formula & case & method & remark & result & experimental value \\
\hline
NaCl-type MgSe & neutral Mg-site vacancy, 54 atoms/cell & r2SCAN meta-GGA & doubtful & total spin moment per cell 0.457 μB; largest atomic spin magnetic moment 0.025 μB & - \\
cubic GaP & - & GGA-PBE & - & lattice parameter along the a axis 5.504 Å; theoretical density 4.012 g/cc; average nearest-neighbor distance 2.383 Å; average distance between Ga and its 4 nearest neighbours 2.383 Å & a = 5.45 Å (300 K), density = 4130 kg/m³ (cubic -43m) \\